According to DFT-r2SCAN, orthorhombic GaPd₃Nd₄ [Pmm2] (remark: 4f levels left out) has a calculated bandgap energy of 0.00 eV.
At the DFT-r2SCAN level, the (210) surface of In3Si23 [Pm-3n] shows a γ_surf of 0.90 J/m2.
According to DFT-r2SCAN, the (110) surface of La3Al5O12 [Ia-3d] has a γ_surf of 1.27 J/m2.
At the HSE06's gap, shifted by Allen-Heine-Cardona theory (r2SCAN) and a learned potential's expansion (of a structure that only it relaxed) level, orthorhombic CdYCsSe₃ [Cmcm] shows a renormalised energy gap at 300 K based on r2SCAN phonons of 2.85 eV.
At the r2SCAN+rVV10 level, tetragonal BeCu₂SiS₄ [I4̄] shows a crystallographic density D_x of 3.70 g/cc, a ΔE vs. competing phases of -17 meV/atom and a cohesion energy of 4.40 eV per atom.
At the DFT-r2SCAN level, cubic Ti₄AlSe₈ [F4̄3m] shows a heat of formation of -1.29 eV per atom.
According to DFT-r2SCAN, the (31-42) surface of Mg13Ir3 [R-3c] has a γ_surf of 1.08 J/m2.
At the DFT-r2SCAN level, rhombohedral Hg₆Th [R3̄] shows a crystallographic density D_x of 13.65 g/cc, a ΔE vs. competing phases of 69 meV/atom, a cohesion energy of 1.35 eV per atom and a DOS at E_F of 0.55 per eV per atom.
At the r2SCAN+U level, a (011̄)-oriented surface of triclinic SrMgVP₂O₈ [P1̄] shows a γ_surf of 0.65 J/m2.
At the Boltzmann equation in r2SCAN level, monoclinic Al₃YO₆ [C2/c] shows a coherence fraction κ_C/(κ_P + κ_C) at 300 K from r2SCAN BTE calculations of 7.96 %, a ratio of largest to smallest principal lattice thermal conductivity at 300 K from the phonon Boltzmann equation at the r²SCAN level of 1.34, a lowest directional κ_L at 300 K (r2SCAN, phonon BTE) of 7.39 W m-1 K-1, a mean phonon Γ/ω at 300 K (r2SCAN BTE) of 1.50 % and a Tr(κ_L)/3 (r2SCAN, T = 300 K) of 8.3 W m-1 K-1.
At the DFT-r2SCAN level, AgGe2As3 [Cc] shows a magnetization M of 0.00 μB/atom.
According to r2SCAN+rVV10, monoclinic CdCu₂SiSe₃S [Cm] has an atomic volume of 21.2 Å³/atom.
At the strained cells' levels (r2SCAN, without spin-orbit coupling) level, rhombohedral BeZn₃S₄ [R3m] shows a deformation potential constant E_1 for electrons of 6.8 eV.
According to r2SCANh, rhombohedral ZrMgO₃ [R3̄] has a magnetization M of 0.00 μB/atom.
At the strained cells' levels (r2SCAN, without spin-orbit coupling) level, Ag2InAlSe2S2 [C2] shows a deformation potential constant E_1 for electrons of 4.5 eV.
According to DFT-HSE06, trigonal RhAgRb₂Br₆ [P3̄m1] has a calculated minimum direct energy gap of 2.29 eV and a calculated SOC-corrected band gap of 2.18 eV.
At the DFT-r2SCAN level, stannite ZnCu₂SiS₄ shows a bulk elastic modulus of 88 GPa.
At the r2SCAN with the coupling to phonons level, orthorhombic NiPt₂Ge [Fmmm] shows a linear specific heat coefficient at the r2SCAN level of 2.04 mJ/(mol K²).
At the r2SCAN+DMFT at 600 K with no U on the anions level, tetragonal TaTi₄N₄ [I4/m] shows a DMFT optical conductivity integrated up to 0.5 eV, normalized to the band-structure value of 98 %, a light transmittance τ_v (10 nm film, DMFT) of 24 %, a DMFT solar absorptance of a flat metal surface of 38 %, a DMFT absorption coefficient at 633 nm of 81.5 per μm, a reflectivity at 633 nm (DMFT) of 65 % and a calculated paramagnetic-state gap in the dynamical mean-field theory calculation of optical properties of 0.0 eV.
At the phonons at Γ and the response to a field (r2SCAN+rVV10) level, wurtzite-derived Mg₂SbN₃ shows a static permittivity entered in the AMSET transport calculation of 8.8 and an effective energy of the polar optical phonons of 84 meV.
At the DFT-r2SCAN level, Zr3TiN4 [Pm-3m] (remark: the magnetic order is undecided) shows a magnetization M of 0.00 μB/atom.
At the r2SCAN+U level, triclinic V₄FeLi₃O₁₂ [P1] shows a highest magnetic moment on any atom of 3.36 μ_B, a saturation magnetic polarisation J_s of 0.00 T and a magnetic energy difference ΔE = E_other − E_FM (lowest-energy other order) of -4 meV per magnetic atom.
At the AMSET (on r2SCAN's bands) level, tetragonal YOF shows a μ_e in the photodiode of 19.2 cm² V⁻¹ s⁻¹ and a μ_p in the photodiode of 4.6 cm² V⁻¹ s⁻¹.
According to DFT-r2SCAN, a (113)-oriented surface of orthorhombic PdMg₆ [Cmcm] has a work function φ of 3.69 eV.